Computed values

At the DFT-HSE06 level, orthorhombic CuH4P2O4 [Pbca, no. 61] shows a calculated direct gap E_g^dir of 4.31 eV.
According to DFT-r2SCAN, Ba5Ru3O12 [Pnma] has a calculated direct gap E_g^dir of 0.48 eV.